First-principles data

DFT-PBEsol run on GeSi5 in Pmn2_1 finished: mean atomic volume = 20 Å^3/atom
DFT (LDA) run on intermetallic Co4Pt3Pd in P4/mmm finished: density of states within about 0.4 eV of the Fermi energy = 1.254 states/eV per atom, spin polarization near EF = -54.28 %, largest on-site spin moment = 1.806 μ_B
DFT-r2SCAN run on intermetallic Fe4PtNi3 in P4/mmm, Ni_{Fe}^{0} center, calculated in a cell of 32 atoms finished: average displacement of first-nearest-neighbor atoms away from the defect site = -0.021 Å, max. displacement of host atoms = 0.027 Å
DFT-HSE06 run on intermetallic Ca3Pt7Zn2 in C2/m finished: density of states within about 0.4 eV of the Fermi energy = 0.384 states/eV per atom
DFT-PBEsol run on Sr3BeN2O(1 1 0) slab in P4/mmm, t_film = 7.9 Å finished: EA = 2.0 eV
r2SCAN+SOC run on GeSi3C3Sn in Pm, Bi substituting for Sn, 1 in 4 finished: substitutional energy = 1.6 eV
DFT (LDA) run on intermetallic Rh2Cu5(1 0 0) slab in C2/c, t_film = 11.4 Å finished: work function φ = 4.6 eV
SCAN+rVV10 run on LiCl in P42/mnm, (101) surface, 10.1 Å film (remark: doubtful: it includes the strain energy of another functional's geometry) finished: surface energy = 0.3 J/m^2
HISS run on Bi2PoSe2 in R3m finished: theoretical electronic band gap = 0.7 eV
DFT (LDA) run on CoPS(1 1 0) slab in P2_1/c, t_film = 11.3 Å finished: work function φ = 5.2 eV
HSEsol run on Cs2In2As2O(0 1 0) slab in C2/m, t_film = 6.5 Å finished: theoretical minimum direct band gap = 1.495 eV
PBEsol+U run on molybdenum osmium telluride (Mo2OsTe4) in P-1 finished: harmonic mean of the directional hole effective masses = 0.485 m0
r2SCAN+D3(BJ)+SOC run on intermetallic Rh2PdZn3(1 1 0) slab in P4/mmm, t_film = 8.4 Å finished: work function φ = 4.7 eV
optB88-vdW run on Sc3NiZn2 in Cmmm, (010) surface, 20.6 Å film finished: density of states within about 0.2 eV of the Fermi energy = 0.832 states/eV per atom
MACE-MPA-0 (machine-learned potential) run on tin silicide (Sn3Si2) in Imma, V_{Si}^{0} center (site 2 of 2), supercell size: 30 atoms, chemical potential limit: Sn-rich finished: formation energy E_f = 1.5 eV
PET-OMAD-S (machine-learned potential) run on Y4As3Sb in Cmmm, V_{Y}^{0} center (next to 4 As and 2 Sb), vs. pure elements, 32 atoms/cell finished: formation energy E_f = 5.2 eV